Calculated properties

Compound	Space group	System	Theory	Remark	Result
Zr3Ti3Te4	Amm2	-	optB88-vdW	doubtful: it includes the strain energy of another functional's geometry	energy of mixing from Zr3Te2 and Ti3Te2 in the I4/mmm structure 31.84 meV/atom
K2WO2F4	C2/m	-	PET-MAD-S 1.6 (machine-learned potential)	-	bulk modulus 33 GPa
BaCu2HfS4	I222	ε_[100] = -1.2%, uniaxial	AM05	-	energy relative to the unstrained cell 0.718 meV/atom; uniaxial stress, positive in tension -0.834 GPa
ZnSnP2 (zinc tin diphosphide)	P-4m2	+0.8% (001) biaxial strain	PET-MAD-S 1.6 (machine-learned potential)	-	energy relative to the unstrained cell 0.901 meV/atom; mean in-plane stress, positive in tension 0.790 GPa
ZrMoSiGe	Pmm2	-	hybrid DFT (HSE06)	-	volume 17.0 Å³ per atom
YZrAl4	F-43m	-	PBEsol+SOC	-	density of states within about 0.2 eV of the Fermi level 0.370 states/eV per atom
RuPt5	Cmmm	-	DFT (PBEsol)	without LO-TO splitting	highest zone-center phonon frequency 201 cm⁻¹
delta-YH2	Fm-3m	-	HISS+SOC	-	computed band gap 0.00 eV
InBN2	P-4m2	-	SevenNet-l3i5+D3(BJ) (machine-learned potential)	-	lowest optical phonon at the zone centre (negative if imaginary) 234.3 cm⁻¹
Pd3AgCu2	P-3m1	-	EAM (force field)	-	bulk modulus 155 GPa
InGa2Al3Sb6	P3m1	at 1 GPa	DFT (r2SCAN)	-	volume 29.6 Å³ per atom
Rb2CaMgSb2	P-4m2	-	DFT (r2SCAN)	-	static dielectric constant 10.8